Simulation summary

* barium lithium osmium oxide (Ba2LiOsO6) (Fm-3m, no. 225), under biaxial strain of +1.5% in the (111) plane: TPSS net moment 0.09 μB/atom
* Fe-Pt-Ni compound Fe4PtNi5 (P2/m, no. 10), under biaxial strain of -1.5% in the (100) plane: PBEsol net moment 1.41 μB/atom
* CsMnH3 (Pm-3m): r2SCAN net moment 0.00 μB/atom
* B2 CoFe: WC net moment 2.26 μB/atom; vs lab value: saturation moment per atom = 2.5 μB (0 K)
* Cu3Fe2CoO6 (C2/m): PBE+U net moment 1.00 μB/atom
* ScVSe2Te2 (P-6m2): PBE+D3(BJ) net moment 0.14 μB/atom
* TiPt3SSe7 (P3m1, no. 156): PBE+D3(BJ) net moment 0.01 μB/atom
* iron cobalt boride (FeCoB2) (I-4m2, no. 119): PBEsol net moment 0.37 μB/atom
* Mn3Sn (P63/mmc), spins alternating (0001) planes: RPBE net moment 0.00 μB/atom
* Ti-Ta-W-Co compound Ti2TaWCo8 (P3m1, no. 156): LDA net moment 0.17 μB/atom
* La2RuBiO6 (Fm-3m): LDA net moment 0.06 μB/atom
* lanthanum zinc vanadium oxide (La2ZnVO6) (P4/mmm, no. 123): PBE net moment 0.09 μB/atom
* calcium cadmium chromium oxide (Ca3CdCrO6) (R-3c, no. 167): PBE+U net moment 0.00 μB/atom
* calcium manganese nickel oxide (CaMn3Ni4O12) (Im-3, no. 204): PBE+U net moment 0.75 μB/atom
* manganese platinum antimonide (MnPtSb) (F-43m, no. 216): HSE06 net moment 1.43 μB/atom; vs lab value: saturation moment per atom = 1.33 μB (C1_b half-Heusler)
* titanium vanadium oxide (TiVO4) (Pc, no. 7), under biaxial strain of +0.75% in the (001) plane: LDA net moment 0.16 μB/atom
* manganese oxide (Mn3O4) (Fdd2, no. 43): PBE+U net moment 0.00 μB/atom; vs lab value: Mn3O4 (spinel): saturation moment per atom = 0.264 μB
* ilmenite-type MnSnO3 (R-3), +3% biaxial strain in the (0001) plane: PBEsol net moment 0.00 μB/atom
* LiMnRhO4 (Imma): PBE+U net moment 0.43 μB/atom
* vanadium tungsten selenide (VWSe4), atomically thin sheet: r2SCAN+rVV10 net moment 0.16 μB/atom
* Mn-Fe-Ni compound MnFeNi6 (P4/mmm, no. 123), under biaxial strain of +1.5% in the (100) plane: PW91 net moment 1.24 μB/atom
* manganese chloride (MnCl2) (P-3m1, no. 164): LDA+U (remark: not the ground state) net moment 1.67 μB/atom
* copper manganese vanadium telluride (CuMnV2Te7) (C2, no. 5): PBE net moment 0.41 μB/atom
* CoAl (Pm-3m), on the lattice of IrAl: r2SCAN net moment 0.23 μB/atom